Crystal	System	Method	Remark	Result
dissociative electron ionization of gaseous Sn(allyl) to Sn⁺, an allyl radical and 2 electrons	-	ωB97M-V//ωB97X-D3(BJ)	not checked against measurements	0 K thermochemical limit for the reaction 9.04 eV
amorphous GaZnO_x (Ga/Zn = 1/1)	O atom (bonded to 2 Ga at 1.80 to 1.81 Å), pristine, quenched model 1	r2SCAN with semicore states	such values missed their lab check; a learned potential made the glass; the sign means little, as η is near 1	nuclear quadrupole coupling constant C_Q of ¹⁷O 4.22 MHz
gas-phase reaction Hf(CH3)2Cp2 + SiH3NHSiH3 → Hf(N(SiH3)2)(CH3)Cp2 + CH4	second reactant: a molecular model of an imide bridge; surface modeled: silicon nitride	PW6B95-D3(BJ)//ωB97X-D3(BJ)	not checked against measurements	enthalpy of reaction at 298 K -132.0 kJ mol⁻¹
the gas-phase reaction Ru(CO)4(PEt3) → Ru(CO)4 + PEt3	-	PBE0-D3(BJ)	-	Ru-P bond distance to the departing ligand in the reactant complex 2.367 Å; total Mayer-Wiberg bond order to the leaving ligand 0.51; relaxed force constant of the bond that breaks 169 N/m; Σq_Bader over the atoms of the leaving ligand, reactant state 0.34 e; unrelaxed electronic dissociation energy 302 kJ mol⁻¹
amorphous SiO2 with 4.1 OH per nm²	C atom (in C4H12N, which has no bond to the surface; bonded to 3 H and C; 2.6 Å above the adsorbate-free surface's top heavy atom) of reacted HNEt2 (turned into C4H12N (with H from the slab, with no bond to the surface)), coverage 0.69 per nm²	PBEsol ΔSCF on r2SCAN+rVV10 geometries	its lab check passed, but had no case like this; one small patch, and a learned potential made the glass; the surface is metastable, as it has a lower form; other products may be lower	C 1s XPS peak position on a binding-energy scale zeroed at the adsorbate-free surface's vacuum level and calibrated with one measured line 291.28 eV
H/Si(110) (H-capped everywhere but the reacting site)	band of the Si-H stretch of SiH bonded to three Si (2 modes per cell) at the reacting site after the step SiH3CH3(g) → SiH2CH3* + H* (at two bonded surface atoms (bare Si and bare Si)), simulation cell of 1.3 nm²	PBEsol	not checked against measurements; the product may have lower forms; rough, from few k-points	IIR per cell (in-plane, x + y) 130 km/mol
otherwise H-covered Si(001)-2×1, with one Ge atom in the nearest like top site that isn't bonded to the site	reaction SiHCl3(g) → SiHCl2* + Cl* (dissociative adsorption) at the two atoms of one dimer (bare Si and bare Si), 2.36 nm² cell	HSE06-D3(BJ)//r2SCAN+rVV10 with a ωB97M-V cluster correction	not checked against measurements	pre-reaction adsorption energy, negative when bound -0.50 eV; ΔE_rxn from the separated reactants to the product -2.54 eV
gaseous CH2CHCHCHCCH	10 Pa in 100 Pa N2	unimolecular rate theory on ωB97M(2)//PBE0-D3(BJ)	the same calculation in ωB97M-V missed its lab check on main-group rates; faster routes may be missing	log₁₀ k_uni,tot (s⁻¹), upper bound for one-step decomposition at T = 100 °C -39.6; log₁₀ k_uni,tot (s⁻¹), upper bound for one-step decomposition at T = 200 °C -27.6; log₁₀ k_uni,tot (s⁻¹), upper bound for one-step decomposition at T = 300 °C -19.8; log₁₀ k_uni,tot (s⁻¹), upper bound for one-step decomposition at T = 400 °C -14.3